First-principles data

Compound, Space group, System, Functional, (+/0) thermodynamic transition level above the valence band edge [eV], (+/0) thermodynamic transition level below the conduction band edge [eV]
ZrF₄, P2₁/c, "F vacancy, 4e site (0.14, 0.66, 0.52)", DD-RSH-CAM, 9.64, 1.55